Simulation summary

## bare Cu(111), Ti atom (in C4H12N2Ti; bonded to 2 N, and to 4 Cu of the surface) of the adsorbed product of the step Ti(NMe2)3* → Ti(NMe2)2* + NMe2* (earlier: Ti(NMe2)4 dissociates at its bond to NMe2), coverage 1.14 per nm²
RPBE ΔSCF on r²SCAN+rVV10 geometries results
remark: its lab check passed, but had no case like this; its calibration, in a metal, may not carry over; the product may have lower forms; less sure for a transition metal in a compound
BE(Ti 2p3/2) relative to the Fermi edge with single-line experimental calibration: 454.74 eV

## subsurface O interstitial in NiSi(010) (Ni/Si termination), axes b < a < c, the most weakly bound atom of an adsorbed layer of 10.4 O atoms/nm² (6 per cell), with the others left on the surface, most stable site up to 2.15 Å deep
rev-vdW-DF2 results
remark: a whole plane shifted sideways, so it may depend on the slab's size; metastable, as a structure with another adatom moved lies lower
vertical position of O above the clean surface's outermost atoms: -0.66 Å
O–Si NN distance: 1.69 Å
O–Ni NN distance: 2.03 Å
shortest distance from this oxygen atom to another oxygen atom of the layer: 2.54 Å
net Bader charge of O: -1.50 e

## SiH2I adsorbed on Si-terminated NiSi2(111) precovered with 8.7 Cl per nm², 1.15 nm² cell
rev-vdW-DF2 results
remark: the surface itself rearranges; an adsorbed state may be short-lived
nearest-neighbor distance from adsorbate Si to surface Si: 2.45 Å
d_max(Si-H) within the adsorbate: 1.49 Å
r(Si–I) within the adsorbate: 2.48 Å

## cleavage of free ZrCl3(NiPr2)⁺ into ZrCl2(NiPr2) and Cl with the charge retained on the Cl fragment
ωB97M-V//ωB97X-D3(BJ) results
remark: not checked against measurements
fragmentation energy at 0 K: 9.83 eV

## decomposition of surface-bound Al(CH2CHCH2)(CH3)2 to surface-bound Al(CH3)2 and CH2CHCH2 on aluminum-terminated Ni2Al3(10-11)
harmonic transition-state theory on RPBE//rev-vdW-DF2 results
log10 of the forward rate constant in s⁻¹ at 200 °C: 12.9
log10 of the forward rate constant in s⁻¹ at 300 °C: 13.0
log10 of the forward rate constant in s⁻¹ at 400 °C: 13.1
log10 of the site-normalized backward rate constant in s⁻¹ at unit coverages, 300 °C: 8.7
log10 of the reactive sticking probability at 300 °C: 0.0

## dimerized Si0.5Ge0.5(100)-(2×1) with all dimer atoms singly capped by hydrogen, etch step (*Ge)(*Si)(*SiH)GeH + H2O(g) → (*Ge)(*SiH)GeH(OH) + *SiH (H2O breaking the Ge-Si back bond), at the Ge that starts bonded to H at 1.54, Si at 2.40, Si at 2.46 and Ge at 2.44 Å, whose 2.40 Å bond breaks, 1.22 nm² cell
RPBE//r²SCAN+rVV10 results
remark: r2SCAN+rVV10 missed its lab check on barriers; one random arrangement of the alloy
intrinsic activation barrier (referenced to the adsorbed reactants): 1.81 eV
barrier height relative to the separated reactants: 1.93 eV
activation energy of the reverse reaction: 0.98 eV
overall activation barrier ΔE‡ (largest uphill difference between any state and a subsequent one): 1.93 eV

## amorphous Ga-Zn oxide (Ga:Zn = 1:1), Ga atom (bonded to 4 O; 3.78 Å from the defect) at interstitial H (charge -1; as a hydroxyl; nearest metals Zn at 2.4 Å, Ga at 2.4 Å, Zn at 2.4 Å, Zn at 2.6 Å and Ga at 3.2 Å)
r2SCAN meta-GGA results
remark: not checked against measurements; a learned potential made the glass; metals trap two of the electrons; includes a lasting rearrangement of the glass; without the cell's charged background, about 0.2 eV higher per unit of positive charge; with the core hole its sign may differ
Ga 1s binding energy shift without final-state effects, relative to the Ga average in the defect-free film: -0.07 eV
Ga 1s binding energy shift in the initial-state approximation, relative to the same atom without the defect: -0.03 eV

## amorphous-phase Ga2O3, O atom (neighbours Ga at 1.81 Å (which has 4 O), Ga at 1.92 Å (5 O), Ga at 2.09 Å (4 O); 2.53 Å from the defect) at an O vacancy with one H 3.0 Å away (charge -1; as H on metal; the missing O was bonded to 3 Ga; the metals nearest to the vacant site are Ga at 1.0 Å, Ga at 1.8 Å, Ga at 2.5 Å, Ga at 3.0 Å and Ga at 3.2 Å)
HSE06 on r²SCAN geometries results
remark: such values missed their lab check; a learned potential made the glass; metals trap two of the electrons; includes a lasting rearrangement of the glass
¹⁷O NMR quadrupolar coupling parameter C_Q: -4.36 MHz
ηQ: 0.69